Calculated properties

r²SCAN+rVV10 gives KNa2IrCl6 (R3) a formation energy of -1.58 eV per atom.